With MS0, we obtain for neutral antisite yttrium on the indium sublattice (site 1 of 2) in KYIn2Br6 in R3 (30-site supercell) a net spin moment of the cell of 2 μB and a largest spin moment on one atom of 0.511 μB.
Calculations on a neutral oxygen vacancy defect (site 1 of 3) in YCrO4F in C2/m (28-site supercell) with LDA yield a net spin moment of the cell of 2 μB and a largest spin moment on one atom of 1.979 μB.
With r²SCAN+rVV10, we obtain for tungsten-site hafnium in scheelite-type BaWO4 in I41/a (sublattice concentration 1/4) a net spin moment of the cell of 2 μB and a largest spin moment on one atom of 0.673 μB.
With rSCAN, we obtain for aluminum-site hafnium (site 2 of 2) in SrAl4O7 in C2/c (sublattice concentration 1/8) a net spin moment of the cell of 1 μB and a largest spin moment on one atom of 0.287 μB.
Calculations on a neutral tin vacancy defect (4-fold site) in Nb4Pt5Sn5 in I-4 (28-site supercell) with r2SCAN (remark: doubtful: the moment doesn't fit the electron count, so bands are partly filled on this k-mesh) yield a net spin moment of the cell of 0.898 μB and a largest spin moment on one atom of 0.146 μB.
With r2SCAN, we obtain for neutral antisite phosphorus on the nickel sublattice in Cs2NiP2S6 in P21/c (44-site supercell) a net spin moment of the cell of 5 μB and a largest spin moment on one atom of 1.454 μB.
With BEEF-vdW, we obtain for a neutral zirconium vacancy defect in BaZrSiO5 in C2/c (32-site supercell) a net spin moment of the cell of 4 μB and a largest spin moment on one atom of 1.004 μB.
Calculations on nitrogen-site selenium in CuBC4N4 in P-43m (x_Se = 25%) with LDA yield a net spin moment of the cell of 1 μB and a largest spin moment on one atom of 0.195 μB.
With r²SCAN+D3(BJ), we obtain for a neutral phosphorus vacancy defect (next to 1 Al and 3 Ga) in GaAl2P3 in P3m1 (24-site supercell) (remark: doubtful: the moment doesn't fit the electron count, so bands are partly filled on this k-mesh) a net spin moment of the cell of 0.555 μB and a largest spin moment on one atom of 0.045 μB.
With r²SCAN+D3(BJ), we obtain for a neutral chlorine vacancy defect in CsClF2 in Pnnm (32-site supercell) a net spin moment of the cell of 1 μB and a largest spin moment on one atom of 0.310 μB.
With PBEsol, we obtain for indium-site tellurium (site 1 of 2) in InVO4-I (x_Te = 12.5%) a net spin moment of the cell of 1 μB and a largest spin moment on one atom of 0.129 μB.
With MGGAC, we obtain for Pt substituting for B in zinc-blende BP in F-43m (1 in 27) (remark: doubtful) a net spin moment of the cell of 0.175 μB and a largest spin moment on one atom of 0.054 μB.
Calculations on sulfur-site bromine (next to 2 Th) in Cs2ThH2S4 in P-1 (sublattice concentration 1/16) with PBEsol (remark: doubtful) yield a net spin moment of the cell of 0.167 μB and a largest spin moment on one atom of 0.025 μB.
With PBEsol, we obtain for sulfur-site arsenic (site 3 of 4) in RbSbS2 in P-1 (sublattice concentration 1/16) a net spin moment of the cell of 1 μB and a largest spin moment on one atom of 0.372 μB.
Calculations on copper-site cadmium in delafossite LaCuO2 (x_Cd = 25%) with HSE12 yield a net spin moment of the cell of 1 μB and a largest spin moment on one atom of 0.156 μB.
Calculations on a neutral oxygen vacancy defect (site 2 of 4) in ZnV2O4 in R3m (28-site supercell) with r²SCAN+D3(BJ)-ATM yield a net spin moment of the cell of 16 μB and a largest spin moment on one atom of 1.670 μB.
With r2SCAN, we obtain for nitrogen-site silicon (next to 3 In and 3 Sc) in ordered Sc0.5In0.5N in C2/c (sublattice concentration 1/16) (remark: doubtful) a net spin moment of the cell of 0.311 μB and a largest spin moment on one atom of 0.082 μB.
Calculations on titanium-site bismuth in anatase (TiO2) (sublattice concentration 1/10) with BEEF-vdW yield a net spin moment of the cell of 1 μB and a largest spin moment on one atom of 0.167 μB.
Calculations on aluminum-site zinc in Fr2TlAlF6 in Fm-3m (sublattice concentration 1/4) with r²SCAN+D3(BJ) (remark: doubtful) yield a net spin moment of the cell of 0.250 μB and a largest spin moment on one atom of 0.029 μB.
With r²SCAN+rVV10, we obtain for cadmium-site tungsten in stannite Cu2CdSnTe4 (sublattice concentration 1/4) (remark: doubtful: the moment doesn't fit the electron count, so bands are partly filled on this k-mesh) a net spin moment of the cell of 1.256 μB and a largest spin moment on one atom of 0.820 μB.
Calculations on a neutral potassium vacancy defect in K2MgCl2I2 in I4/mmm (35-site supercell) with LDA (remark: doubtful: the moment doesn't fit the electron count, so bands are partly filled on this k-mesh) yield a net spin moment of the cell of 0.838 μB and a largest spin moment on one atom of 0.123 μB.
With HLE17, we obtain for phosphorus-site antimony in BaMnP2Se8 in P-3 (sublattice concentration 1/6) a net spin moment of the cell of 9.002 μB and a largest spin moment on one atom of 3.900 μB.
Calculations on a neutral interstitial copper atom in LaHCl2 in R3m (28-site supercell) with rVV10 yield a net spin moment of the cell of 1 μB and a largest spin moment on one atom of 0.083 μB.
With r²SCAN+D3(BJ), we obtain for Re substituting for Mg in wurtzite MgTe in P63mc (1 in 24) a net spin moment of the cell of 5 μB and a largest spin moment on one atom of 3.479 μB.
Calculations on neutral antisite nickel on the sulfur sublattice in FeNi2S4 in I41/amd (28-site supercell) with HSE06 (remark: doubtful) yield a net spin moment of the cell of 7.997 μB and a largest spin moment on one atom of 3.495 μB.
Calculations on aluminum-site germanium (site 4 of 6) in Al6P3AsSb2 in P3m1 (sublattice concentration 1/18) with PBE0 (remark: doubtful) yield a net spin moment of the cell of 1 μB.
With LDA, we obtain for Rh substituting for Ga (site 1 of 2) in γ-GaSe in R3m (1 in 14) a net spin moment of the cell of 1.963 μB and a largest spin moment on one atom of 0.880 μB.
Calculations on a neutral Ni-on-Cr antisite in Na2NiCrF7 in Imma (44-atom cell) with PBEsol (remark: not the ground state; doubtful: the moment doesn't fit the electron count, so bands are partly filled on this k-mesh) yield a net spin moment of the cell of 18.36 μB and a largest spin moment on one atom of 2.436 μB.
Calculations on lead-site indium in MgPbF6 in R-3 (sublattice concentration 1/4) with r²SCAN+rVV10 yield a net spin moment of the cell of 1 μB and a largest spin moment on one atom of 0.136 μB.
With r²SCAN+rVV10, we obtain for N substituting for O (site 7 of 8) in LaCuW2O8 in P-1 (1 in 16) a net spin moment of the cell of 1 μB and a largest spin moment on one atom of 0.492 μB.
Calculations on oxygen-site bromine (site 3 of 5) in y-Y2Si2O7 (sublattice concentration 1/28) with r²SCAN+rVV10 yield a net spin moment of the cell of 1 μB and a largest spin moment on one atom of 0.052 μB.
Calculations on iron-site cobalt in Fe2TiO5 in C2/c (sublattice concentration 1/8) with PBEsol yield a net spin moment of the cell of 1 μB and a largest spin moment on one atom of 3.353 μB.